DFT results

Calculations on the TaSi₂(10-12) slab with one Zr atom substituted at the Ta site 1.2 Å below its Si-terminated surface with rev-vdW-DF2 yield a Zr height above the topmost atoms of the clean surface of -0.99 Å, a distance of Zr from the ideal lattice position of 0.23 Å, a Zr–Si nearest-neighbour distance of 2.66 Å, a Zr–Ta nearest-neighbour distance of 3.23 Å, a Zr Bader charge of 1.26 e and a maximum displacement of the host atoms of 0.22 Å.